DFT results

We ran r²SCAN+rVV10 on the removal of one surface atom as Cu(g) on initially clean Cu(110) after adsorption of 8.4 F atoms per nm² (0.72 nm² surface cell) (remark: not checked against measurements; an upper bound) and found that its removal energy at the easiest site found, with any ligands taken from the surface is 4.39 eV.
We ran r²SCAN+rVV10 on the removal of one surface atom as SiCl4(g) on initially bare α-quartz SiO2(0001), closed by siloxane bridges, after adsorbing 7.0 HCl per nm² (1.44 nm² cell) (remark: not checked against measurements; a rebuilt layer, which a real surface needn't reach; an upper bound) and found that its removal energy at the easiest site found, with any ligands taken from the surface is 2.82 eV.
We ran rev-vdW-DF2//r²SCAN+rVV10 on the removal of one surface atom as SiF2(g) on Si(111):H (one H per top Si atom) after 5.2 nm⁻² of the H is displaced by F (1.15 nm² surface cell) (remark: not checked against measurements; an upper bound) and found that its removal energy at the easiest site found, with any ligands taken from the surface is 4.55 eV.
We ran r²SCAN+rVV10 on the removal of one surface atom as H2O(g) on HCl/m-HfO2(-111) at a coverage of 10.7 HCl per nm², starting from the clean surface (1.31 nm² surface cell) (remark: not checked against measurements; a rebuilt layer, which a real surface needn't reach; an upper bound) and found that its removal energy at the easiest site found, with any ligands taken from the surface is 0.94 eV.
When the removal of one surface atom as AlCl2(g) on initially clean Al(100) after adsorption of 6.3 Cl atoms per nm² (1.27 nm² surface cell) is calculated with rev-vdW-DF2//r²SCAN+rVV10 (remark: not checked against measurements; a rebuilt layer, which a real surface needn't reach; an upper bound), the removal energy at the easiest site found, with any ligands taken from the surface is 2.44 eV.
When the removal of one surface atom as GaF3(g) on rearranged OH-bearing amorphous InGaZnO4 surface at an adsorbed HF coverage of 5.2 nm⁻² (1.16 nm² surface cell) is calculated with HSE06//r²SCAN+rVV10 (remark: not checked against measurements; a rebuilt layer, which a real surface needn't reach; an upper bound; one patch of a glass that a learned potential made), the removal energy at the easiest site found, with any ligands taken from the surface is 4.01 eV.
When the removal of one surface atom as H2O(g) on hydroxylated MgO(111), with 13.1 bridging OH per nm², after adsorbing 1.1 HF per nm² (0.92 nm² cell) is calculated with HSE06//r²SCAN+rVV10 (remark: not checked against measurements; a rebuilt layer, which a real surface needn't reach; an upper bound), the removal energy at the easiest site found, with any ligands taken from the surface is 0.45 eV.
We ran rev-vdW-DF2//r²SCAN+rVV10 on the removal of one surface atom as SiCl4(g) on originally adsorbate-free β-Si3N4(10-10) with 4.5 × 10¹⁴ N atoms/cm² each replaced by 3 Cl (1.32 nm² surface cell) (remark: not checked against measurements; a rebuilt layer, which a real surface needn't reach; an upper bound) and found that its removal energy at the easiest site found, with any ligands taken from the surface is 4.85 eV.
When the removal of one surface atom as CH4(g) on H-adsorbed diamond(100) (θ = 7.9 H/nm², clean starting surface: 2×1, symmetric dimers) (1.01 nm² surface cell) is calculated with HSE06//r²SCAN+rVV10 (remark: not checked against measurements; an upper bound; r2SCAN+rVV10's magnetism here may be an artefact), the removal energy at the easiest site found, with any ligands taken from the surface is 9.90 eV.
We ran RPBE//r²SCAN+rVV10 on the removal of one surface atom as GeF4(g) on initially bare Si0.5Ge0.5(100), with buckled dimers (p(2×2)), after adsorbing 8.2 F per nm² (1.23 nm² surface cell) (remark: not checked against measurements; a rebuilt layer, which a real surface needn't reach; an upper bound; one random arrangement of the alloy) and found that its removal energy at the easiest site found, with any ligands taken from the surface is 5.14 eV.
We ran rev-vdW-DF2//r²SCAN+rVV10 on the removal of one surface atom as H2O(g) on hydroxylated wurtzite ZnO(0001), with 5.6 bridging OH per nm², after adsorbing 1.8 HCl per nm² (1.08 nm² cell) (remark: not checked against measurements; a rebuilt layer, which a real surface needn't reach; an upper bound; the polar slab has an unscreened field) and found that its removal energy at the easiest site found, with any ligands taken from the surface is 1.23 eV.
When the removal of one surface atom as Ru(g) on initially clean Ru(10-10) after adsorption of 13.1 O atoms per nm² (0.92 nm² surface cell) is calculated with rev-vdW-DF2//r²SCAN+rVV10 (remark: not checked against measurements; an upper bound; r2SCAN+rVV10's magnetism here may be an artefact), the removal energy at the easiest site found, with any ligands taken from the surface is 8.15 eV.
We ran RPBE//r²SCAN+rVV10 on the removal of one surface atom as AgCl(g) on initially clean Ag(111) after adsorption of 1.2 Cl atoms per nm² (0.86 nm² surface cell) (remark: not checked against measurements; an upper bound) and found that its removal energy at the easiest site found, with any ligands taken from the surface is 2.04 eV.
When the removal of one surface atom as Ir(g) on initially clean Ir(100) after adsorption of 13.6 H atoms per nm² (1.18 nm² surface cell) is calculated with RPBE//r²SCAN+rVV10 (remark: not checked against measurements; an upper bound), the removal energy at the easiest site found, with any ligands taken from the surface is 7.43 eV.
We ran r²SCAN+rVV10 on the removal of one surface atom as AlF3(g) on initially bare α-Al2O3(0001), after adsorbing 7.3 HF per nm² (1.37 nm² cell) (remark: not checked against measurements; a rebuilt layer, which a real surface needn't reach; an upper bound) and found that its removal energy at the easiest site found, with any ligands taken from the surface is 4.58 eV.
When the removal of one surface atom as AlF3(g) on AlN(10-10), with one F on each top Al and one H on each top N, after replacing 4.3 N per nm² by 3 F each (0.93 nm² cell) is calculated with HSE06//r²SCAN+rVV10 (remark: not checked against measurements; a rebuilt layer, which a real surface needn't reach; an upper bound), the removal energy at the easiest site found, with any ligands taken from the surface is 2.52 eV.